Compound  System  Theory  Remark  Result
V_O near the Al2O3/Al0.25Ga0.75N(0001) interface  Ga-face (0001) Al0.25Ga0.75N/a-Al2O3 interface 1, site 2.7 Å into the Al2O3, bonded to 4 Al  HSE  one site in one model; a metastable level; includes a wider rearrangement of the stack; this method missed its lab check; includes rebonding  vertical level above valence band of Al0.25Ga0.75N (charge 0 to +1) 0.86 eV; relaxation energy after the vertical transition (charge 0 to +1) 1.69 eV; mass-weighted displacement ΔQ between the charge states (+1/0) 16.3 amu^½ Å
two-Si-backed N dangling-bond trap near Si3N4 on polar-face Al0.25Ga0.75N  3.3 Å into the amorphous Si3N4 from interface 1, the metal face, (0001), of Al0.25Ga0.75N against Si3N4  HSE  one site in one model; the glass itself may hold the carrier; the defect moves or rebonds away from this site; this method missed its lab check; includes rebonding  vertical level above valence band of Al0.25Ga0.75N (charge 0 to -1) 2.74 eV; mass-weighted displacement ΔQ between the charge states (0/-1) 5.2 amu^½ Å